Computed values

the CH3CH2C(O)CHCCCH* + O* → CH2CH2C(O)CHCCCH* + OH* step on the (100) surface of Ir was studied in RPBE//rev-vdW-DF2 (remark: not checked against measurements), where its reaction energy (each species adsorbed separately) equals -0.20 eV.
Within optB88-vdW//rev-vdW-DF2, the elementary step NH3* → NH2* + H* on (CH3)3CN-covered Mo(321) with 3.0 preadsorbed (CH3)3CN per nm² (1.67 nm² cell) (remark: not checked against measurements; the layer rearranges into a lower form than its reference; the layer has a lower arrangement that the search missed; the search may have missed a lower arrangement of the layer) is found to have a reaction energy (each species adsorbed separately) of -1.36 eV.